Computed values

| Formula | Symmetry | Case | lab value | Theory | Remark | Formation energy per atom [eV/atom] |
|---|---|---|---|---|---|---|
| AuHf₂ | I4/mmm | - | - | PET-OMat-S (machine-learned potential) | - | -0.45 |
| Ag₄Bi₂Ca | R3̄m | - | - | MACE-MPA-0 (machine-learned potential) | - | -0.18 |
| Se₄SnTi | Imma | - | - | DFT (r2SCAN) | doubtful: it includes the strain energy of another functional's geometry | -0.79 |
| Ni₉PdPt₂ | P4/mmm | - | - | DFT (r2SCAN) | doubtful: it includes the strain energy of another functional's geometry | -0.05 |
| SiV | F4̄3m | - | - | MACE-MPA-0 (machine-learned potential) | - | 0.97 |
| MoN₂Nb | P3̄m1 | - | - | PET-MAD-S 1.6 (machine-learned potential) | - | -0.83 |
| Cl₅Li₂Lu | I4/m | - | - | DFT (LDA) | - | -2.18 |
| cubic BaO₃Ti | Pm3̄m | relaxed from Pmmm | BaO3Ti (P4mm): formation enthalpy -1659.8 kJ/mol, or -3.4405 eV/atom (298 K) | DFT (LDA) | - | -3.76 |